Calculated properties

| crystal | symmetry | method | remark | formation energy per atom [eV per atom] |
|---|---|---|---|---|
| Na2MgSiSe4 | I-42m | MACE-MPA-0 (machine-learned potential) | - | -0.95 |
| CsAlTe2 | C2/c | HSE06 | - | -0.99 |
| PbZn3STe3 | R3m | optB88-vdW | - | -0.41 |
| Ti2MoCu | P4/mmm | HSE06 | - | -0.09 |
| langasite-type Ca3Al3Si2TaO14 | - | BEEF-vdW | - | -3.12 |
| Hf3VN4 | Pmm2 | PBEsol | - | -1.60 |
| Ti4InSiN2 | P-6m2 | HSE06 | - | -1.21 |
| VRuPt2 | P4/mmm | r2SCAN | doubtful | -0.43 |